{"formula": "calcium trisulfide", "sg": "Pmm2, No. 25", "xc": "LDA", "remark": "doubtful", "electronic DOS in a window of about ±0.2 eV centered on the Fermi energy [states/eV per atom]": 0.160}
{"formula": "molybdenum mononitride", "sg": "P6₃/mmc, No. 194", "case": "under biaxial strain of -1% in the (0001) plane", "xc": "PBE+rVV10L", "electronic DOS in a window of about ±0.2 eV centered on the Fermi energy [states/eV per atom]": 0.382}
{"formula": "SrCu₂Ga", "sg": "R-3m, No. 166", "case": "+1% strain along the [0001] axis, no transverse cell relaxation", "xc": "PBE", "electronic DOS in a window of about ±0.2 eV centered on the Fermi energy [states/eV per atom]": 0.478, "mean carrier speed at the Fermi energy [10⁵ m/s]": 6.345}
{"formula": "NiTi2S2Se2", "sg": "Cm", "case": "-3% uniaxial strain along [100]", "xc": "GFN1-xTB (tight binding)", "remark": "doubtful: it relaxed to a cell whose proportions differ from the given one's by over 8%", "electronic DOS in a window of about ±0.2 eV centered on the Fermi energy [states/eV per atom]": 1.730, "strain energy [meV per atom]": 2.355, "σ (uniaxial, tension positive) [GPa]": -1.807}
{"formula": "CaLu₂ZrCu₄", "sg": "R-3m, No. 166", "case": "uniaxially strained by -1.5% along [0001]", "xc": "PBE", "electronic DOS in a window of about ±0.2 eV centered on the Fermi energy [states/eV per atom]": 0.777, "strain energy [meV per atom]": 1.303, "σ (uniaxial, tension positive) [GPa]": -1.229}
{"formula": "Cu₃Sn", "sg": "Pm-3m, No. 221", "xc": "PBE", "electronic DOS in a window of about ±0.2 eV centered on the Fermi energy [states/eV per atom]": 0.276, "mean carrier speed at the Fermi energy [10⁵ m/s]": 10.97}
{"formula": "WVS₄", "case": "atomically thin sheet", "xc": "r2SCAN", "electronic DOS in a window of about ±0.2 eV centered on the Fermi energy [states/eV per atom]": 0.432}
{"formula": "Ni2AgIn3", "sg": "Cmmm", "xc": "r2SCAN", "electronic DOS in a window of about ±0.2 eV centered on the Fermi energy [states/eV per atom]": 0.492}